Task: estimate the r2SCAN+rVV10 result for molybdenite (MoS2) [P63/mmc].
Answer: lattice contribution to the thermal conductivity at room temperature, maximized over direction (Boltzmann equation, r2SCAN functional) 99.57 W m-1 K-1

Task: estimate the DFT-r2SCAN result for RaSb2O6 [Cmcm].
Answer: lattice contribution to the thermal conductivity at room temperature, maximized over direction (Boltzmann equation, r2SCAN functional) 9.14 W m-1 K-1

Task: estimate the r2SCAN+rVV10 result for Zn3BeTe4 [I-42m] (temperature: 300).
Answer: lattice contribution to the thermal conductivity at room temperature, maximized over direction (Boltzmann equation, r2SCAN functional) 16.14 W m-1 K-1, isotopically pure average lattice thermal conductivity at room temperature (r2SCAN, BTE) 16.50 W m-1 K-1, τ_4ph⁻¹/τ_tot⁻¹ for heat-carrying modes (r2SCAN-BTE, T = 300 K) 14.3 %, phonon mean free path at 50% cumulative lattice thermal conductivity at room temperature (BTE, r2SCAN) 341.7 nm, phononic thermal conductivity κ_ph parallel to the crystallographic a axis at room temperature from the BTE at the r2SCAN level 16.14 W m-1 K-1 and lattice thermal conductivity along the b axis at room temperature (BTE, r2SCAN) 16.14 W m-1 K-1

Q: What does DFT-r2SCAN give for Cu3NbTe3S [R3m]?
A: The lattice contribution to the thermal conductivity at room temperature, maximized over direction (Boltzmann equation, r2SCAN functional) is 5.51 W m-1 K-1.

Task: estimate the DFT-r2SCAN result for geikielite (MgTiO3) [R-3].
Answer: lattice contribution to the thermal conductivity at room temperature, maximized over direction (Boltzmann equation, r2SCAN functional) 12.29 W m-1 K-1

Q: What does DFT-r2SCAN give for LuYO2(O2) [Cm]?
A: The lattice contribution to the thermal conductivity at room temperature, maximized over direction (Boltzmann equation, r2SCAN functional) is 17.87 W m-1 K-1.

Task: estimate the r2SCAN+rVV10 result for BiRhS [P213].
Answer: lattice contribution to the thermal conductivity at room temperature, maximized over direction (Boltzmann equation, r2SCAN functional) 29.06 W m-1 K-1

Q: What does DFT-r2SCAN give for LiMgBN2 [I-4m2]?
A: The lattice contribution to the thermal conductivity at room temperature, maximized over direction (Boltzmann equation, r2SCAN functional) is 36.85 W m-1 K-1.